- tetragonal Cu3Be [#123]: G0W0 from r2SCAN hot-electron lifetime at 2 eV (G0W0) 13.6 fs, G0W0 electron inelastic mean free path at 2 eV 16.2 nm, G0W0 electron inelastic mean free path at 5 eV 3.2 nm, τh at 2 eV (G₀W₀) 17.8 fs, inelastic scattering length of holes at 2 eV in the G0W0 approximation 2.9 nm
- Pt2Ag4Zn [I4/mmm]: G0W0 from r2SCAN hot-electron lifetime at 2 eV (G0W0) 11.7 fs, G0W0 electron inelastic mean free path at 2 eV 13.9 nm, G0W0 electron inelastic mean free path at 5 eV 3.2 nm, τh at 2 eV (G₀W₀) 6.7 fs, inelastic scattering length of holes at 2 eV in the G0W0 approximation 1.9 nm
- Ag2HgZn2 [I4/mmm]: G0W0 from r2SCAN hot-electron lifetime at 2 eV (G0W0) 18.5 fs, G0W0 electron inelastic mean free path at 2 eV 23.5 nm, G0W0 electron inelastic mean free path at 5 eV 4.8 nm, τh at 2 eV (G₀W₀) 17.3 fs, inelastic scattering length of holes at 2 eV in the G0W0 approximation 18.4 nm
- tetragonal SrCu4As3 [#123], start: r²SCAN: G0W0 from r2SCAN hot-electron lifetime at 2 eV (G0W0) 10.2 fs, G0W0 electron inelastic mean free path at 2 eV 6.3 nm, τh at 2 eV (G₀W₀) 6.5 fs, inelastic scattering length of holes at 2 eV in the G0W0 approximation 1.8 nm, G0W0 electron inelastic mean free path at 5 eV 2.0 nm
- cubic Fe3Rh [#225], start: r²SCAN: G0W0 from r2SCAN hot-electron lifetime at 2 eV (G0W0) 5.7 fs, G0W0 electron inelastic mean free path at 2 eV 1.8 nm, τh at 2 eV (G₀W₀) 6.6 fs, inelastic scattering length of holes at 2 eV in the G0W0 approximation 1.4 nm, G0W0 electron inelastic mean free path at 5 eV 1.1 nm, G₀W₀ majority-to-minority electron IMFP ratio λ↑/λ↓ at 2 eV 16.0